LaTi2Ni2 (space group I4/mmm); r2SCAN; absorption of a small sphere in water (400 to 700 nm): 15 μm²/μm³; absorption of a small sphere in water (700 to 1350 nm): 5.4 μm²/μm³